* YbHF (P6̄2m): DFT-r2SCAN mass density 8.52 g/cm³, energy relative to competing phases 55 meV/atom, atomization energy per atom 4.06 eV per atom, density of states at the Fermi energy 0.25 per eV per atom
* InTeI (P2₁/c): r2SCAN+rVV10 mass density 5.24 g/cm³, energy relative to competing phases -27 meV/atom, atomization energy per atom 2.73 eV per atom; vs measured: density = 5.07 g/cm³ (monoclinic, experimental density, not X-ray)
* Zn₂RbAs₂H (P3m1): DFT-r2SCAN mass density 4.62 g/cm³
* Zr₂SbN (P6₃/mmc): r2SCAN+rVV10 mass density 7.62 g/cm³, energy relative to competing phases 128 meV/atom, atomization energy per atom 6.19 eV per atom, density of states at the Fermi energy 0.40 per eV per atom
* ordered Cs₀.₅K₂.₅OI (P4/mmm): r2SCAN+rVV10 mass density 3.29 g/cm³, energy relative to competing phases 39 meV/atom, atomization energy per atom 2.81 eV per atom
* Sc₂Sr₃O₅Cl₂ (I4/mmm): r2SCAN+rVV10 mass density 4.25 g/cm³, energy relative to competing phases -2 meV/atom, atomization energy per atom 6.03 eV per atom
* LaPaO4 (P4/mmm): DFT-r2SCAN mass density 8.57 g/cm³, energy relative to competing phases 41 meV/atom, atomization energy per atom 7.56 eV per atom
* Y2CuGa3 (P3m1): DFT-r2SCAN mass density 6.31 g/cm³, energy relative to competing phases 1 meV/atom, atomization energy per atom 4.12 eV per atom, density of states at the Fermi energy 0.20 per eV per atom
* LiHg2In (Fm-3m): DFT (LDA) mass density 10.82 g/cm³, density of states at the Fermi energy 0.27 per eV per atom
* SnZnPt (F4̄3m): r2SCAN+rVV10 mass density 10.88 g/cm³, energy relative to competing phases 19 meV/atom, atomization energy per atom 4.24 eV per atom, density of states at the Fermi energy 0.36 per eV per atom
* TcZr₃Hf₃Sb₂ (P6̄2m): DFT-PBEsol mass density 10.16 g/cm³, density of states at the Fermi energy 0.93 per eV per atom
* Ca₂Li₃Cl₇ (P1̄): r2SCAN+rVV10 mass density 2.14 g/cm³, energy relative to competing phases 49 meV/atom, atomization energy per atom 3.96 eV per atom
* AlPtZr (P6̄2m): DFT-r2SCAN mass density 9.78 g/cm³, energy relative to competing phases -74 meV/atom, atomization energy per atom 6.13 eV per atom, density of states at the Fermi energy 0.65 per eV per atom
* Re₂Ta (P3̄m1): DFT-r2SCAN mass density 19.53 g/cm³, atomization energy per atom 7.79 eV per atom, density of states at the Fermi energy 0.71 per eV per atom
* Ca₂Na₂NF₃ (R3̄m): DFT-r2SCAN mass density 2.94 g/cm³, atomization energy per atom 4.31 eV per atom
* Al₄NiTiLi₂ (P4/mmm): DFT-PBE mass density 3.29 g/cm³, energy relative to competing phases 75 meV/atom, atomization energy per atom 3.70 eV per atom, density of states at the Fermi energy 0.39 per eV per atom
* HfLiSe₂ (P3̄m1): r2SCAN+rVV10 mass density 7.32 g/cm³, energy relative to competing phases 14 meV/atom, atomization energy per atom 4.90 eV per atom, density of states at the Fermi energy 0.34 per eV per atom
* NiSnTe (F-43m): DFT-PBEsol mass density 7.87 g/cm³, density of states at the Fermi energy 0.26 per eV per atom
* BeCuF₄ (Pnma): r2SCAN+rVV10 mass density 3.77 g/cm³, energy relative to competing phases 42 meV/atom, atomization energy per atom 4.57 eV per atom
* Tl₆Ca₂N (P3̄m1): r2SCAN+rVV10 mass density 9.40 g/cm³, energy relative to competing phases 15 meV/atom, atomization energy per atom 2.97 eV per atom, density of states at the Fermi energy 0.27 per eV per atom
* SbF₃ (C2/m): r2SCAN+rVV10 mass density 4.58 g/cm³, atomization energy per atom 3.81 eV per atom; vs measured: SbF3 (Ama2): cohesive energy = 3.66 eV per atom (heats of formation); SbF3 (orthorhombic, Ama2): density = 4.379 g/cm³ (294 K)
* Ti₂LiB₂H₂ (R3̄m): DFT-PBEsol mass density 3.40 g/cm³, density of states at the Fermi energy 0.58 per eV per atom
* FeCaNaF₆ (P3): DFT-r2SCAN mass density 3.67 g/cm³, energy relative to competing phases 50 meV/atom, atomization energy per atom 4.67 eV per atom
* Al2TaO4(PO4) (P2221): r2SCAN+rVV10 mass density 3.34 g/cm³, energy relative to competing phases 151 meV/atom, atomization energy per atom 6.44 eV per atom
* BiIn (P4/nmm): DFT (LDA) mass density 9.44 g/cm³, density of states at the Fermi energy 0.20 per eV per atom
* BiCuBaSb (I4/mmm): DFT-r2SCAN mass density 7.31 g/cm³, energy relative to competing phases 36 meV/atom, atomization energy per atom 3.30 eV per atom, density of states at the Fermi energy 0.53 per eV per atom
* AlTi₂N (P6₃/mmc): r2SCAN+rVV10 mass density 4.37 g/cm³, energy relative to competing phases -41 meV/atom, atomization energy per atom 5.92 eV per atom, density of states at the Fermi energy 0.46 per eV per atom; vs measured: density = 4.25 g/cm³ (211 MAX phase)
* cubic perovskite TaCsO₃: DFT-r2SCAN mass density 8.65 g/cm³, atomization energy per atom 6.02 eV per atom
* Zn₄P₅I (I4̄): DFT-r2SCAN mass density 4.33 g/cm³, energy relative to competing phases 51 meV/atom, atomization energy per atom 2.74 eV per atom
* Cu₂NaS₂ (R3m): DFT-r2SCAN mass density 4.10 g/cm³, energy relative to competing phases 42 meV/atom, atomization energy per atom 3.56 eV per atom, density of states at the Fermi energy 0.48 per eV per atom
* Be₂Cr (P6₃/mmc): DFT-r2SCAN mass density 4.09 g/cm³, energy relative to competing phases 12 meV/atom, atomization energy per atom 3.96 eV per atom; vs measured: density = 4.245 g/cm³ (X-ray density)
* LaNaGe₂O₆ (Pmn2₁): DFT-r2SCAN mass density 6.29 g/cm³, atomization energy per atom 5.30 eV per atom